[PBEsol] TiRuAgAl(110) slab (space group F-43m), 4.4 Å thin film (remark: doubtful: it includes the strain energy of another functional's geometry): surface energy = 1.67 J m⁻²
[PBE] WMoGeSi3(110) slab (space group P4mm), 4.6 Å thin film: surface energy = 2.00 J m⁻²
[rigid-ion Morse (force field)] Ba2MnO3 (space group C2/c), (001) surface, 6.3 Å film (remark: not the ground state): surface energy = 0.89 J m⁻²
[PBEsol+D3(BJ)] Ag2GeS3(100) slab (space group Cmc21), 17.5 Å thin film (remark: doubtful: it includes the strain energy of another functional's geometry): surface energy = 0.45 J m⁻²